1. MnMgCl₆ (space group R3, No. 146): r²SCAN+rVV10 ρ 2.66 g cm⁻³, formation energy with respect to competing phases -22 meV per atom, E_coh 3.24 eV per atom
2. HfCeO₄ (space group P2₁, No. 4): r2SCAN ρ 8.47 g cm⁻³, formation energy with respect to competing phases 88 meV per atom, E_coh 7.29 eV per atom